- 4H-silicon carbide (space group P63mc), Cu-for-Si substitution, 4H polytype, charge +1, spin 1, on the hexagonal site of Si, about C1 symmetry, nucleus: Cu with 4 C at 2.00 to 2.02 Å, part of the defect, 2.01 Å from the atom with the most spin: HSE06 hybrid DFT (remark: transition-metal guests' couplings missed their lab check; much of the isotropic part may be the PAW potential's error; the orbital term is left out, and may be large) principal ⁶³Cu hyperfine value (smallest in size) -69.0 MHz, principal ⁶³Cu hyperfine value (middle in size) -134 MHz, principal ⁶³Cu hyperfine value (largest in size) -239 MHz, core-polarization part of the isotropic ⁶³Cu hyperfine coupling -34.1 MHz